[G0W0@ωB97X-D3(BJ)//ωB97X-D3(BJ)] gaseous SiF(OH), name: fluoro(hydroxo)silicon: binding energy of occupied level 1, counted from the highest, with levels of like energy grouped = 10.5 eV, binding energy of occupied level 2, counted from the highest, with levels of like energy grouped = 13.4 eV, binding energy of occupied level 3, counted from the highest, with levels of like energy grouped = 13.9 eV, binding energy of occupied level 4, counted from the highest, with levels of like energy grouped = 16.0 eV, binding energy of occupied level 5, counted from the highest, with levels of like energy grouped = 17.9 eV, binding energy of occupied level 6, counted from the highest, with levels of like energy grouped = 19.5 eV
[HSE06 on r2SCAN+rVV10 geometries] monoclinic (P21/c) ZrO2 with Sr on 6.25% of the cation sites and compensating vacancies on 3.12% of the O sites, clamped to the polar phase's (001) plane at -2% biaxial strain, in its own lowest orientation, one quasi-random Zr30Sr2O62 cell (remark: not checked against measurements): energy referenced to the polar Pca21 film = -10.7 meV per formula unit
[HSE06-D3(BJ)//r2SCAN+rVV10] clean Si(001)-(2×1) surface, ε_xx = ε_yy = −1.5%, neutral N atom on Si's site, 2.29 nm² slab cell (remark: r2SCAN+rVV10 missed its lab check; includes a rearrangement of the surface; its electronic state is in doubt; the dopant has lost some of that site's bonds): second-layer (first subsurface layer) segregation energy, referenced to the ninth layer, negative if favourable = -0.87 eV
[r2SCAN+rVV10 on rescaled rev-vdW-DF2 geometries] C absorbed interstitially beneath the Si/Ti mixed-terminated (131) surface of C54-type TiSi2, a < b < c setting, C coverage 1.4 nm⁻², lowest-energy site at 2.15–4.3 Å depth (remark: the same calculation in rev-vdW-DF2 missed its lab check on pure metals): energy of absorption of carbon with respect to gaseous CH4 minus 2 H2 (negative when exothermic) = 3.01 eV, energy with respect to surface-adsorbed C = 1.17 eV
[LAK on r2SCAN geometries] substitutionally Zr-doped Zn2SnO4 (P4122) (12.5% of Zn sites, 3.1×10²¹ cm⁻³), neutral impurity under periodic boundary conditions, site surrounded by 4 O, site-symmetry group 1, cell held at the undoped r2SCAN lattice, without spin-orbit coupling (remark: not checked against measurements): calculated undoped host band gap = 2.266 eV
[B3LYP-D4/C-PCM] first intermediate in the aqueous cleavage of the Si-O bond of Si(OH)3-OGe(OH)3 (a cluster model of SiGe's oxide) by HF with H3PO4, 3 further explicit waters, etchant at 1 mol/L, its parts already together, associative path; at this point: adduct: length of the Si–O bond to the leaving group = 1.758 Å, Si–F distance to the incoming group = 1.718 Å, ∠(new ligand–central atom–leaving group) = 178 degrees
[r2SCAN+rVV10//rev-vdW-DF2] Rh(cod)(Cp)* → Rh(cyclo[CH2CH2CHCHCH2CHCHCH])(Cp)* + H* on Rh(100), cod: 1,5-cyclooctadiene (remark: the same calculation in rev-vdW-DF2 missed its lab check): activation energy from the adsorbed reactant = 1.12 eV, saddle-point energy with respect to the gaseous reactant = -1.28 eV
[rev-vdW-DF2] pristine Ta-terminated θ-TaN (0001) surface, ordered monolayer of the carboxylic acid C19H38O2 (R-COOH → RCOO* + ½ H2, R = octadecyl) (remark: not checked against measurements; the uncoated surface has a lower, rebuilt form; a small difference, which magnifies errors; at one density or more, a carboxylate has bent over, and binds through its carbon too): differential reaction energy per molecule from 4.48 to 5.38 molecules/nm² (negative = favorable) = -2.5 eV
[optB88-vdW//rev-vdW-DF2] (CH3)3CNH2* decomposition to CH3C(CH2)(CH3)NH2* and H* on the (111) face of iridium carrying 3.1 acetylacetonate groups per square nanometer, 1.61 nm² cell, acac: acetylacetonate (remark: the same calculation in rev-vdW-DF2 missed its lab check on clean surfaces' barriers; the layer has a lower arrangement that the search missed; the layer rearranges into a higher form than its reference, and a lower one may exist; the search may have missed a lower arrangement of the layer; any barrier to entering the layer is left out): saddle-point energy with respect to the gaseous reactant = 0.34 eV
[rev-vdW-DF2] CH3CH(CH3)OH* → CH3CH(CH2)OH* + H* step on the (0001) facet of Ru precovered with 1.3 hfac per nm², 1.59 nm² cell, hfac: hexafluoroacetylacetonate (remark: this method missed its lab check on clean surfaces' barriers): activation energy from the adsorbed reactant = 0.58 eV
[DFT-HSE06] o-HfO2 in No. 29, Si-vacancy pair (Si(Hf)–V(O)), charge -3, spin 1/2, on the O site with 3 Hf at a mean 2.10 Å, about C1 symmetry, nucleus: O with 4 Hf at 2.14 to 2.23 Å, 3.47 Å from the atom with the most spin (remark: the electron may be partly the host's own): principal component of A(¹⁷O) with the smallest absolute value = -8.72 MHz, ¹⁷O principal hyperfine coupling constant (middle by magnitude) = -9.03 MHz, ¹⁷O A-tensor eigenvalue of largest magnitude = -24.5 MHz, A_iso^core(¹⁷O) = 3.26 MHz
[r2SCAN+rVV10] silicon oxycarbide (amorphous, 9 at% C, 0 at% H, model formula Si42C10O64), reaction Si-O + H2S → Si-SH + H-O of one molecule with one Si-O bond, reactant complex, for one Si–O bond (1.68 Å, Si–O–Si angle 125°) chosen for a low-lying TS, with 3 O and 1 C around the attacked Si and 2 Si around the leaving O (remark: the glass is a bond-switching model): Bader charge on the attacked Si atom = 3.14 e, Bader effective charge of the departing O atom = -1.62 e, partial charge (Bader) on the molecule's S = 0.08 e, partial charge (Bader) on the transferred H = -0.02 e
[r2SCAN on HSE06 geometries] GaN, Pt dopant on a Ga site, charge +1, spin 1, about Cs symmetry, nucleus: Pt with 4 N at 1.99 to 2.11 Å, part of the defect and with the most spin (remark: the ground state is unsure): N↑ − N↓ in the atom's Voronoi cell = 0.888 electrons
[DD-PBE0 on HSE06 geometries] HfO4Zr in No. 7, La-Si pair (La(Zr)–Si(Hf)), polar orthorhombic phase, Hf and Zr in alternate (001) planes, charge 0, spin 1/2, about C1 symmetry, nucleus: O with 2 Hf at 2.09 to 2.22 Å, 1 O at 2.19 Å and 1 Zr at 2.20 Å, 2.19 Å from the atom with the most spin (remark: a lower, rearranged state exists): Fermi contact hyperfine coupling a_iso of ¹⁷O = -62.5 MHz, ¹⁷O anisotropic HFCC A_aniso (A∥ = A_iso + 2A_aniso) = -59.4 MHz, ¹⁷O C_Q = -4.50 MHz, N↑ − N↓ in the atom's Voronoi cell = 0.361 electrons
[optB86b-vdW on r2SCAN geometries] AlMo3 in No. 223, vacancy-mediated Cr diffusion, on the Mo sublattice, in a pair with one Mo vacancy (remark: the same calculation in r2SCAN missed its lab check; an upper bound): activation energy for diffusion with a frozen-in vacancy concentration = 2.97 eV
[LAK on r2SCAN+rVV10 geometries] HfS2, P-3m1 phase, with 11.1% of Hf replaced by V (1.7 × 10^21 cm^-3), layered bulk, periodic dopants (q = 0), undoped r2SCAN+rVV10 cell, w/o SOC (remark: not checked against measurements; the valence band edge is ill-defined): calculated lowest maj.-spin in-gap IB mean energy, E − E_VBM = 0.11 eV, calculated minimum energy of the lowest spin-majority impurity band in the band gap, measured from the valence band maximum = -0.03 eV, calculated majority-spin lowest impurity band in the gap, top above the valence band maximum = 0.25 eV, occupied fraction of the lowest majority-spin defect band in the energy gap = 50 %, percentage of the lowest majority-spin impurity band in the gap residing on V = 69 %, weight on atoms neighboring V of the lowest majority-spin impurity band in the band gap = 15 %
[rev-vdW-DF2] (101)-oriented alpha-cristobalite SiO2 with 4.9 surface NH2 sites per nm², band of the Hf-N stretch of N bonded to two C and Hf (mixed with the rock of NH2 bonded to Hf and Si; the lower in wavenumber of 2 such; one mode per cell) at the reacting site after the step N-H* + Hf(NEtMe)4 → N-Hf(NEtMe)3* + HNEtMe, lateral cell size 1.6 nm² (remark: not checked against measurements; one of several forms of this termination; the product may have lower forms; less sure, as it couples to atoms that were held): out-of-plane IR intensity per cell = 1.8 km/mol
[r2SCAN with semicore states] amorphous indium gallium oxide with an atomic In:Ga ratio of 2:1, In atom (bonded to 5 O at 2.05 to 2.34 Å), quenched structure 3, no defects (remark: such values missed their lab check, which had only other elements; a learned potential made the glass): ¹¹⁵In quadrupolar coupling constant C_Q = -287 MHz
[HSE06 (partly with r2SCAN force constants) + T-matrix and Boltzmann transport] rutile SnO2 in P42/mnm, Cu on Sn's site, charge -1, 2 unpaired electrons, no free-carrier scattering, 1e20 defects/cm³, averaged over directions (remark: the same calculation in r2SCAN missed its lab check on dopants that give free carriers; the defect's scattering is probably a little low; leaves out scattering by the defect's spin or reorientation): lattice thermal conductivity at 300 K with defect scattering from force-constant changes only = 41.8 W/m-K
[HSE06 on r2SCAN geometries] amorphous gallium zinc oxide with an atomic Ga:Zn ratio of 1:2, O atom (bonded to 1 Ga and 2 Zn; 2.95 Å from the defect) at interstitial H (charge -1; as a hydroxyl; nearest metals Zn at 2.5 Å, Ga at 2.5 Å, Zn at 2.6 Å, Ga at 2.7 Å and Zn at 2.8 Å) (remark: such values missed their lab check; a learned potential made the glass; it may ionize in a larger cell; metals trap two of the electrons, and in HSE06 such forms are almost never as stable as charge +1; the sign means little, as η is near 1): oxygen-17 quadrupolar coupling C_Q = -4.01 MHz
[r2SCAN on r2SCAN+rVV10 geometries] free-standing (-111) slab of monoclinic (P21/c) Hf0.5Zr0.5O2 with 6 cation layers, Lu-doped on Hf sites, 2 Lu and 1 O vacancy per 44 Å² cell, Hf and Zr alternating by plane, bare, dopants in the outermost cation layer (remark: the same calculation in r2SCAN+rVV10 missed its lab check): E(Lu at site) − E(Lu at mid-film), negative if favorable = -0.830 eV per Lu
[PBEsol ΔSCF on HSE06 geometries] SiO2 on (111)-oriented Si, Si atom (bonded to 4 O at 1.61 to 1.63 Å; 3.4 Å from the defect's centre; 1.7 Å into the amorphous SiO2 from the interface) at interstitial H (charge -1; 2.4 Å into the amorphous SiO2 from the interface) in a stack (remark: atoms' shifts narrowly missed their lab check; one small model of the interface; a bond of the stack has broken; the frozen core made Si's shifts 12% too large in test molecules): Si 2p CLS vs. the same atom with the defect absent = -0.27 eV, ΔE_B^initial(Si 2p) vs. the same atom without the defect = -0.27 eV, final-state relaxation contribution to the Si 2p BE shift vs. the same atom with no defect = 0.00 eV
[DFT-r2SCAN] C on Si's site with added F near the interface of SiO2 on the polar faces of 4H-SiC, 3.2 Å into the 4H-SiC from interface 1, the Si face, (0001), of 4H-SiC against SiO2 (remark: one site in one model; includes a wider rearrangement of the stack; its depth differs with its charge; the same calculation in HSE06 missed its lab check): Fermi level above the 4H-SiC VBM at which charge states +3 and +1 have equal formation energy = 0.16 eV
[r2SCAN with semicore states] amorphous In-Ga oxide (In:Ga = 1:5), 12 In atoms, defect-free, quenched sample 3 (remark: such values missed their lab check, which had only other elements; a learned potential made the glass): mean abs(C_Q) of In-115 over all sites = 226 MHz, magnitude of the ¹¹⁵In quadrupole coupling constant C_Q averaged over the 5 atoms with 5 O nearest neighbors = 234 MHz, magnitude of the ¹¹⁵In quadrupole coupling constant C_Q averaged over the 7 atoms with 6 O nearest neighbors = 221 MHz
[PBEsol on rescaled r2SCAN geometries] AlCTa2 in No. 194, B in an interstitial position, B_C plus the kicked-out C atom, p_B2H6 = p_H2 = 1 bar, competing compounds not considered (remark: not checked against measurements; the lowest interstitial has a host atom off its site, which may take a high barrier to reach; in the undisturbed crystal it would dissolve less, bind to vacancies more strongly and perhaps move faster; beyond the dilute limit, so only a formal value): log₁₀ c_eq (dissolved B atoms per host atom, T = 800 °C) = 0.3
[DFT-r2SCAN] amorphous mixed oxide of indium, gallium and zinc in the atomic proportions 3:2:1, O atom (bonded to 2 Ga and 2 Zn; 3.21 Å from the defect) at an O vacancy (charge 0; the missing O was bonded to 3 In and 1 Zn; nearest metals In at 1.9 Å, Zn at 1.9 Å, In at 2.1 Å, In at 3.2 Å and Zn at 3.5 Å) (remark: not checked against measurements; a learned potential made the glass; it may ionize in a larger cell; with the core hole its sign may differ): O 1s binding energy shift in the initial-state approximation, relative to the O mean in the pristine film = 0.19 eV, O 1s binding energy shift in the initial-state approximation, relative to the same atom without the defect = 0.07 eV
[DFT-r2SCAN] AlCTi2 in No. 194, chlorine trapped by the titanium vacancy, Cl–Ti coordination number 3, V_Ti rearranged to V_Al + Al_Ti: minimum Cl-Ti distance = 2.51 Å, distance from Cl to the nearest ideal Al lattice site (vacant) = 0.48 Å
[a mean-field microkinetic model on RPBE//rev-vdW-DF2 (worse than guessing on published processes)] thermal ALD of CuAl2 on Al/Cu-terminated θ-CuAl2(101) from Cu(acac)2, then AlCl3, then H2, doses: 10 Pa for 2 s then 100 Pa for 10 s then 100 Pa for 10 s, with 5 s purges, acac: acetylacetonate (remark: this model missed its lab check; growth from the precursor alone may be false; the precursor already loosens a ligand as it lands; the model has no sink for the precursor's carbon, so any that stays limits growth; some by-products' volatility is assumed; saturation is unsure, as dense layers rebuild the surface; no growth of CuAl2, with solid C favoured; that may be false, as this functional puts deposition too far uphill; not yet steady): net growth per cycle (GPC) of Al at 100 °C = -0.010 atoms/nm², net growth per cycle (GPC) of Cu at 100 °C = 0.015 atoms/nm², net growth per cycle (GPC) of Al at 300 °C = -0.018 atoms/nm², net growth per cycle (GPC) of Cu at 300 °C = -0.0069 atoms/nm²
[PBE0-D3(BJ)//ωB97X-D3(BJ)] the gas-phase dissociation SbMe2(NHtBu) → SbMe(NHtBu) + CH3 (remark: not checked against measurements): bond strength (BDE, 0 K) = 2.38 eV
[PBEsol on HSE06 geometries] InP, O-O pair (O(P)–O(P)), charge +1, spin 1/2, about Cs symmetry, nucleus: O with 3 In at 2.21 Å, part of the defect, 3.05 Å from the atom with the most spin (remark: this charge is never the stable one): Fermi contact hyperfine coupling a_iso of ¹⁷O = -42.2 MHz, ¹⁷O anisotropic HFCC A_aniso (A∥ = A_iso + 2A_aniso) = -4.87 MHz, ¹⁷O C_Q = 4.61 MHz, N↑ − N↓ in the atom's Voronoi cell = 0.053 electrons
[r2SCAN-D4/SMD//B3LYP-D4] aqueous-phase Si–N bond scission by F⁻/NH4⁺ in the SiN_x model cluster Si(NHSiH3)(OH)2-NHSiH3, 1 M pre-complexed etchant, +3 explicit H2O, associative route (remark: this method missed its lab check; the change with temperature is unreliable; ωB97M-V's Si-N barriers are far below those from measured etch rates): lg(k/s⁻¹) per bond from Eyring theory at 80 °C and c(preassociated etchant) = 1 mol/L = 5.1
[ωB97X-D3(BJ)] reactant complex (RC) for the ligand-exchange reaction W(CH3)F5 + Al(CH3)3 → W(CH3)2F4 + Al(CH3)2F in the gas phase, 2S+1 = 1: ΔS with respect to the free reactants at 298 K and 1 bar = -151.2 J/(mol K), overall charge on the first reactant's atoms by Hirshfeld (stockholder) partitioning = 0.25 e